Simulation summary

Q: What does r²SCAN give for YAgS2 in P-42_1m?
A: The static dielectric constant ε_0 is 16.7.

Task: estimate the r2SCAN and r2SCAN+rVV10 result for orthorhombic TlBr.
Answer: static dielectric constant ε_0 19.5
In experiments on TlBr (Pm-3m), the static permittivity is 29.8 (table mostly at 300 K).